According to PBEsol, the (211) twin boundary in monoclinic HfO$_{2}$ (remark: from thin grains and few k-points, so it can be tenths of an eV off; the two grains' band edges are offset, which narrows the gap; may depend on the cell's size) has a calculated band gap E$_{g}$ of 3.89 eV.

At the r2SCAN level, tetragonal TiBaO$_{3}$ (space group P4mm) (tetragonal perovskite structure, in shear on (010) along [001], other stresses relaxed) (remark: in r2SCAN the structure is unstable, or nearly so, even before it's strained; on a k-mesh that may miss the band edges) shows a calculated bandgap under a shear strain of 0% of 2.22 eV, a calculated bandgap under a shear strain of 1.4% of 2.68 eV, a calculated bandgap under a shear strain of 1.92% of 2.68 eV, a calculated bandgap under a shear strain of 2.4% of 2.68 eV, a calculated bandgap under a shear strain of 3.5% of 2.68 eV and a calculated bandgap under a shear strain of 7% of 2.67 eV.

At the r2SCAN level, hexagonal AlN (space group P6$_{3}$mc) (hexagonal wurtzite, one-dimensional strain perpendicular to (11-20), lateral cell dimensions kept constant) (remark: on a k-mesh that may miss the band edges) shows a calculated E$_{g}$ at 15% strain in tension of 3.28 eV, a calculated E$_{g}$ at 18% strain in tension of 3.00 eV and a calculated E$_{g}$ at 21% strain in tension of 2.76 eV.

At the r2SCAN level, trigonal SiO$_{2}$ (space group P3$_{1}$21) (alpha-quartz form, loaded perpendicular to (11-20), transverse cell dimensions held constant) (remark: on a k-mesh that may miss the band edges) shows a calculated E$_{g}$ at 27% strain in tension of 3.79 eV, a calculated E$_{g}$ at 30% strain in tension of 3.30 eV, a calculated E$_{g}$ at 30.8% strain in tension of 3.18 eV, a calculated E$_{g}$ at 31.5% strain in tension of 3.12 eV, a calculated E$_{g}$ at 32.2% strain in tension of 3.11 eV and a calculated E$_{g}$ at 33% strain in tension of 3.13 eV.

According to HSE06, free-standing monolayer WS2 (2H) under 2% biaxial compression has a calculated band gap, E$_{g}$ of 2.55 eV.

At the r2SCAN level, rhombohedral Al$_{2}$O$_{3}$ (space group R-3c) (corundum structure, uniaxial compression along [10-10], all other stress components relaxed) (remark: on a k-mesh that may miss the band edges) shows a calculated band gap at 10% compressive strain of 6.81 eV, a calculated band gap at 12% compressive strain of 6.51 eV, a calculated band gap at 14% compressive strain of 6.13 eV, a calculated band gap at 16% compressive strain of 5.65 eV and a calculated band gap at 18% compressive strain of 5.10 eV.

According to HSE06 on r2SCAN geometries, cubic C (space group Fd-3m) (uniaxial tension along [111] superimposed on a constant hydrostatic pressure of 8 GPa, other stress components relaxed, stress and strain relative to the hydrostatic state) (remark: on a coarse k-mesh that may miss the band edges) has a band gap at the r2SCAN maximum stress of 1.45 eV.

According to HSE06 on r2SCAN geometries, an ordered alloy with C substituting for 1 of 32 Si atoms in Si (space group Fd-3m) (I-43m Si$_{31}$C cell, zero net charge, (111)[11-2] shear deformation with all other strains free to relax) (remark: on a coarse k-mesh that may miss the band edges) has a HOMO–LUMO gap at the maximum r2SCAN stress (zero if the dopant introduces carriers) of 0.00 eV.

At the PBEsol level, the Σ3 (771)/(113)[1-10] asymmetric tilt grain boundary in rock-salt MgO (remark: from thin grains and few k-points, so it can be tenths of an eV off; the two grains' band edges are offset, which narrows the gap) shows a calculated band gap E$_{g}$ of 2.66 eV.

According to r2SCAN, Ge (space group Fd-3m) (in compression along [100], other stresses relaxed) (remark: on a k-mesh that may miss the band edges) has a calculated band gap at 0% compressive strain of 0.31 eV, a calculated band gap at 0.8% compressive strain of 0.29 eV, a calculated band gap at 2% compressive strain of 0.25 eV, a calculated band gap at 4% compressive strain of 0.15 eV, a calculated band gap at 6% compressive strain of 0.00 eV and a calculated band gap at 8% compressive strain of 0.00 eV.

At the r2SCAN level, hexagonal GaN (space group P6$_{3}$mc) (wurtzite-type, compressed along [2-1-10] with transverse and shear stresses relaxed to zero) (remark: past the first instability in r2SCAN; on a coarse k-mesh that may miss the band edges) shows a band gap at the r2SCAN maximum stress of 0.00 eV.

According to r2SCAN, monoclinic Ga$_{2}$O$_{3}$ (space group C2/m) (β-Ga2O3 structure, b < c < a, β = 104°, uniaxial tensile stress along [10-1]) (remark: on a k-mesh that may miss the band edges; past the first instability in r2SCAN) has a calculated E$_{g}$ at 10% strain in tension of 2.41 eV, a calculated E$_{g}$ at 10.6% strain in tension of 2.41 eV, a calculated E$_{g}$ at 11.2% strain in tension of 2.44 eV and a calculated E$_{g}$ at 12.5% strain in tension of 2.53 eV.

At the r2SCAN level, cubic InP (space group F-43m) (under uniaxial tension along [221], all other stress components relaxed) (remark: on a k-mesh that may miss the band edges) shows a calculated E$_{g}$ at 12.5% strain in tension of 0.35 eV, a calculated E$_{g}$ at 15% strain in tension of 0.33 eV, a calculated E$_{g}$ at 17.5% strain in tension of 0.32 eV, a calculated E$_{g}$ at 20% strain in tension of 0.18 eV and a calculated E$_{g}$ at 22.5% strain in tension of 0.09 eV.

According to HSE06 on r2SCAN geometries, SiC (space group P63mc) (4H polytype, in shear on (10-10) along [0001], other stresses relaxed) (remark: on a coarse k-mesh that may miss the band edges) has a band gap at the r2SCAN maximum stress of 0.41 eV.

According to HSE06 on r2SCAN geometries, rhombohedral TaLiO$_{3}$ (space group R3c) (structure type LiNbO$_{3}$, tensile axis ∥ [2-1-10], other σ$_{ij}$ = 0) (remark: on a coarse k-mesh that may miss the band edges) has a band gap at the r2SCAN maximum stress of 5.17 eV.

At the r2SCAN level, brittle cleavage parallel to the (100) crystallographic plane of tetragonal MgF$_{2}$ (space group P4$_{2}$/mnm) (rutile-type, interlayer spacing 0.49 Å at the cleavage plane, F as the top layer of each surface) (remark: on a k-mesh that may miss the band edges) shows a calculated band gap at a rigid opening of 0.15 Å of 8.02 eV, a calculated band gap at a rigid opening of 0.3 Å of 7.87 eV, a calculated band gap at a rigid opening of 0.45 Å of 7.70 eV, a calculated band gap at a rigid opening of 0.49 Å of 7.65 eV, a calculated band gap at a rigid opening of 0.6 Å of 7.54 eV and a calculated band gap at a rigid opening of 0.8 Å of 7.36 eV.